Compound  Space group  System  Theory  Remark  Result
Re–Pt pair (neutral atoms, isolated)  -  lowest electronic state found, classical scattering by the repulsive part of the potential, by centre-of-mass energy  scalar-relativistic PBE0  not checked against measurements  momentum-transfer cross section at 100 eV 5.30 Å²; momentum-transfer cross section at 300 eV 3.63 Å²; momentum-transfer cross section at 1000 eV 2.21 Å²; momentum-transfer cross section at 3000 eV 1.31 Å²
formation of SiI2* and an adsorbed bromine atom from SiBrI2* on silicon-terminated C49-type TiSi2(021) (Miller indices for a < c < b)  -  -  harmonic transition-state theory on rev-vdW-DF2  this method missed its lab check on barriers; the surface itself rearranges; an adsorbate has partly split; the barrier may be far too high, as the path may not begin at the reactant's lowest pose; an earlier saddle may be higher  decadic logarithm of the forward rate coefficient in s⁻¹ at 200 °C 6.6; decadic logarithm of the forward rate coefficient in s⁻¹ at 300 °C 7.7; decadic logarithm of the forward rate coefficient in s⁻¹ at 400 °C 8.4
amorphous SiO2 with one OH group to six Si (modelled as Si36O75H6)  -  one CO2 molecule, at one cell's lowest site, centred 2.85 Å from the nearest atom of the undisturbed glass, closest contact O to H 1.96 Å  PBE0-D3(BJ) on r²SCAN+rVV10 geometries  not checked against measurements; the glass is a bond-switching model  solution energy E_sol (gas-phase reference, negative = bound) -0.42 eV
Σ41 (540)[001] symmetric tilt grain boundary in fcc Al  -  -  r²SCAN  -  nearest-neighbor Al-Al distance (shortest) 2.54 Å
gaseous ZnEt(NHtBu)  -  name: (tert-butylamido)(ethyl)zinc  PBE0-D3(BJ)//ωB97X-D3(BJ)  not checked against measurements  vertical IP 7.63 eV; adiabatic ionization potential 7.42 eV
low-density amorphous InGaZnO4 (4.75 g/cm³)  -  In atom (bonded to 5 O and 1 H; to 6 O without the defect; 2.00 Å from the defect) at an O vacancy holding two H (charge 0; as two H on metals; the missing O was bonded to 2 In, 1 Ga and 1 Zn; nearest metals Zn at 2.0 Å, Ga at 2.4 Å, In at 2.5 Å, In at 2.5 Å and Ga at 3.3 Å)  r²SCAN  such values missed their lab check, which had only other elements; a learned potential made the glass  C_Q (e²qQ/h) of ¹¹⁵In -184 MHz; ηQ 0.42
niobium trialuminide  I4/mmm, No. 139  ruthenium on the aluminum site, the 2b Al site, D022 structure  GGA-PBEsol  not checked against measurements  defect formation energy relative to the lowest-energy Ru site at the Al-rich limit where a native defect becomes spontaneous 3.90 eV; defect formation energy relative to the lowest-energy Ru site at the Nb-rich limit where a native defect becomes spontaneous 0.61 eV; defect formation energy relative to the lowest-energy Ru site, with chemical potentials halfway between their extremes 1.86 eV
antipolar orthorhombic Pbca HfO2 with a magnesium cation fraction of 3.12% and a compensating oxygen-vacancy concentration of 1.56% of O sites  -  clamped to the polar phase's (001) plane at 0% biaxial strain, in its own lowest orientation, one quasi-random Hf31MgO63 cell  GGA-PBEsol  not checked against measurements  ΔE vs. polar Pca21 film -12.3 meV per formula unit
tetragonal (P42/nmc) ZrO2 with Mg on 3.12% of the cation sites and Ta on 6.25% of the cation sites  -  stress-free, one quasi-random Zr29Ta2MgO64 cell  GGA-PBEsol  not checked against measurements  shortest edge length of the pseudo-cubic unit cell 5.059 Å; median of the three pseudocubic lattice parameters 5.060 Å; maximum pseudocubic lattice parameter 5.179 Å
non-crystalline SiO2 with 4.1 surface OH groups per square nanometer  -  reaction [C2H5O]* + MoO2Cl2 → Cl* + [C2H5O]MoO2Cl at a full inhibitor layer of ethanol (bound by EtOH + OH* → C2H5O* + H2O; 3.4 per nm²), 1.45 nm² cell  rev-vdW-DF2//r²SCAN+rVV10  not checked against measurements; one patch of a glass that a learned potential made; the slab has a lower form  reaction energy before product desorption, relative to the separated reactants 0.21 eV; reaction energy to the fully separated products, referenced to the separated reactants 0.42 eV
clean (111) facet of Cu  -  reaction SiMe2(NMe2)2 → SiMe2(NMe2)* + NMe2* (SiMe2(NMe2)2 = bis(dimethylamino)dimethylsilane), 0.88 nm² cell  r²SCAN+rVV10  crowded by its periodic images  net Bader charge of the reacting Cu atom at the TS -0.16 e; net Bader charge of the reacting Si atom at the TS 2.29 e; net Bader charge of the reacting N atom at the TS -1.11 e
surface reaction CO2_ads → CO_ads + O_ads on Mo(110) with 10.7 × 10¹⁴ cm⁻² of preadsorbed O  -  1.12 nm² cell  optB88-vdW//rev-vdW-DF2  the same calculation in rev-vdW-DF2 missed its lab check on clean surfaces' barriers; the layer has a lower arrangement that the search missed  intrinsic activation energy of the surface step, from the adsorbed reactant 0.13 eV; reverse activation energy relative to the separately adsorbed products 2.02 eV; change in transition-state energy from the clean surface, with both energies relative to the gas 1.11 eV
short-circuited metal-ferroelectric-metal capacitor with (001)-oriented Pca21 ZrO2 and NiAl(110) electrodes  -  8 cation planes thick, CsCl-type NiAl strained to fit the film, abrupt single-domain model, polarization counted from cubic fluorite  RPBE on r²SCAN+rVV10 geometries  not checked against measurements; the electrode is strained by up to 7.8%; an electrode reconstructed  normal component of the electric field within the film (negative if directed against the polarisation) -2.0 MV/cm
bare CoSi2(111) with Si-Co-Si trilayer termination  -  etch step CH3Cl(g) → CH3 (on 1 Si) + Cl (on 1 Si) (CH3Cl breaking its C-Cl bond), 1.10 nm² cell  transition-state theory on r²SCAN+rVV10  not checked against measurements; a structure isn't fully relaxed; its electronic state is in doubt  base-10 logarithm of the forward rate per unoccupied site in s⁻¹, from the gas at 1 Torr, 25 °C -7.6; base-10 logarithm of the forward rate per unoccupied site in s⁻¹, from the gas at 1 Torr, 250 °C -3.5; base-10 logarithm of the forward rate per unoccupied site in s⁻¹, from the gas at 1 Torr, 600 °C -1.0; log10 of the rate constant (s⁻¹) from the adsorbed state at 25 °C -2.2; log10 of the rate constant (s⁻¹) from the adsorbed state at 250 °C 3.8; log10 of the rate constant (s⁻¹) from the adsorbed state at 600 °C 7.1
bare, unpassivated NiSi(010) (space group No. 62, Pnma setting, b shortest)  -  surface Ni atom (bonded to 4 Si, and to S of the adsorbate; 0.1 Å above the adsorbate-free surface's top heavy atom) beside reacted SOCl2 (split into OS (on Ni and Si) and 2 × Cl (on Si)), coverage 0.89 per nm²  r²SCAN+rVV10  the thin slab distorts; the surface is metastable, as it has a lower form; other products may be lower  minimum Ni–Si bond length 2.25 Å; d_max(Ni–Si) 2.41 Å; Ni–S bond length to the adsorbate 2.39 Å
scandium monogermanide  Cmcm, No. 63  -  GGA-PBEsol  not checked against measurements  ballistic-limit conductance per cross-sectional area, current crossing the (001) plane 0.797 ×10¹⁵ S/m²; ballistic-limit conductance per cross-sectional area, current crossing the (100) plane 0.235 ×10¹⁵ S/m²; ballistic-limit conductance per cross-sectional area, current crossing the (010) plane 0.328 ×10¹⁵ S/m²; ballistic-limit conductance per cross-sectional area, current crossing the (110) plane 0.258 ×10¹⁵ S/m²; ballistic-limit conductance per cross-sectional area, current crossing the (101) plane 0.594 ×10¹⁵ S/m²; ballistic-limit conductance per cross-sectional area, current crossing the (011) plane 0.749 ×10¹⁵ S/m²
gas-phase reaction Pt(CH2CHCH2)2 → PtH(CH2CHCH2) + CH2CCH2  -  -  transition-state theory on PBE0-D3(BJ) with Lindemann falloff  the same calculation in ωB97M-V missed its lab check on main-group rates; the saddle lies below the separated products; a bond opens before this saddle, over an unknown barrier  log k upper limit (base 10, k in s⁻¹) at 300 °C and 100 Pa N2 -5.5
amorphous In-Ga-Zn oxide (In:Ga:Zn = 3:1:2)  -  Zn atom (bonded to 4 O; 3.67 Å from the defect) at interstitial H (charge +1; as a hydroxyl; nearest metals Zn at 2.2 Å, Ga at 2.5 Å, Ga at 2.8 Å, Zn at 2.8 Å and In at 3.0 Å)  HSE06 on r²SCAN geometries  such values missed their lab check; a learned potential made the glass; the sign means little, as η is near 1  ⁶⁷Zn quadrupole coupling constant (C_Q) 21.6 MHz
non-crystalline In–Ga–Zn oxide with [In]:[Ga]:[Zn] = 1:3:6  -  Zn atom (bonded to 4 O at 1.93 to 2.09 Å), defect-free, quenched sample 1  r²SCAN with semicore states  such values missed their lab check; a learned potential made the glass  ⁶⁷Zn quadrupole coupling constant (C_Q) 20.3 MHz
added Mo atom in a-GeSe2  -  charge +3, Fermi level at mid-gap, mean over cells' lowest sites  r²SCAN+rVV10 on r²SCAN geometries  not checked against measurements; a learned potential made the glass; the guest binds to a flaw of the glass in some cells; the glass settled further in some cells; charge or spin leaves the guest in some cells  solution energy referenced to bulk Mo 2.16 eV; solution energy relative to a free molybdenum atom -3.83 eV
gaseous Se(iPr)  -  name: isopropylselenium  binary-encounter-Bethe (BEB) theory on Hartree-Fock orbitals with an ωB97M-V threshold  not checked against measurements  maximum total electron-impact ionization cross section 12.1 Å²; energy of the electron-impact ionisation cross-section maximum 68 eV
cubic boron phosphide  -  beryllium on the boron site, charge -1, no free-carrier scattering  HSE06 (partly with r²SCAN force constants) + T-matrix and Boltzmann transport  the same calculation in r2SCAN missed its lab check on dopants that give free carriers  threshold defect concentration (10% decrease in lattice thermal conductivity κ_lat, 300 K) 2e+19 per cm³; threshold defect concentration (50% decrease in lattice thermal conductivity κ_lat, 300 K) 3.2e+20 per cm³
NiSi2  Fm-3m  randomly placed Si vacancies, 5.8 per 100 lattice sites, or 9% of the Si sites  r²SCAN on PBEsol geometries  -  rough proportion of the projected density of states (PDOS) at the Fermi energy due to nickel 68 %; rough proportion of the projected density of states (PDOS) at the Fermi energy due to silicon 32 %
ZrCl2(H2O)6²⁺ + Cl⁻ = ZrCl3(H2O)4⁺ + 2 H2O (aqueous)  -  -  r²SCAN-D4/SMD//B3LYP-D4 with no outer waters  the same calculation in ωB97M-V/SMD missed its lab check; the method's mean absolute error on like measurements is 8.8 log units  common logarithm of the equilibrium binding constant at 25 °C 10.5
reaction of adsorbed cyclo[C(CHC)CHCHCHCHCH] with adsorbed O to adsorbed cyclo[C(CHC)CHCCHCHCH] and OH on Ru(10-11)  -  -  optB88-vdW//rev-vdW-DF2  not checked against measurements  reaction energy with each species adsorbed separately 0.91 eV
reaction 3 RhF6(g) + 17/2 SiH4(g) → Rh3Si4(s) + 9/2 SiF4(g) + 17 H2(g)  -  -  RPBE//rev-vdW-DF2  this method missed its lab check, putting depositions too far uphill  ΔE_elec of reaction -47.72 eV; ΔG at 200 °C with each gas at 1 bar -52.96 eV; ΔG at 300 °C with each gas at 1 bar -53.96 eV; ΔG at 400 °C with each gas at 1 bar -55.00 eV
perovskite-phase CaZrO3  -  (110) film at +2% biaxial strain, space group Pnma  GGA-PBEsol  not checked against measurements  lowest zone-centre optical mode frequency (20-atom cell, LO–TO splitting neglected) 75 1/cm; highest zone-centre optical phonon frequency in the 20-atom cell without LO-TO splitting 751 1/cm
gadolinium-doped GaN, hexagonal BN-like polymorph with planarity enforced, 8.33% cation-site doping  -  clamped to the wurtzite phase's (0001) plane at +1% biaxial strain, one quasi-random Ga44Gd4N48 cell  r²SCAN  not checked against measurements  energy above the wurtzite film 463.2 meV per formula unit
Al3Ni2  P-3m1, No. 164  carbon interstitial, most stable site, C next to 1 Ni and 4 Al, C taken from CH4 with release of H2  r²SCAN+rVV10 on rescaled r²SCAN geometries  not checked against measurements  solution energy without ZPE correction 4.14 eV; dissolution energy with r2SCAN zero-point correction 3.58 eV
an O vacancy in amorphous In-Ga-Zn oxide (In:Ga:Zn = 2:1:1)  -  171-atom sample no. 1, Fermi level at the conduction band minimum, against ½O2  r²SCAN  a learned potential made the glass; not checked against measurements  formation energy of the energetically most favourable site, charge 0 2.70 eV
cubic boron arsenide  F-43m, No. 216  germanium on the boron site  r²SCAN  -  net atomic charge of Ge from Bader analysis, defect charge state +1 0.49 e
amorphous In-Ga-Zn oxide (In:Ga:Zn = 4:2:3)  -  O atom (bonded to 1 In, 2 Ga and 1 Zn; to 1 In and 2 Ga without the defect; 3.68 Å from the defect) at interstitial H (charge -1; as a hydroxyl; nearest metals Ga at 2.4 Å, Zn at 2.6 Å, Zn at 2.8 Å, In at 2.9 Å and Ga at 3.0 Å)  r²SCAN  such values missed their lab check; a learned potential made the glass; metals trap two of the electrons, and in HSE06 such forms are almost never as stable as charge +1  ¹⁷O quadrupolar coupling constant C_Q 2.53 MHz; ηQ 0.81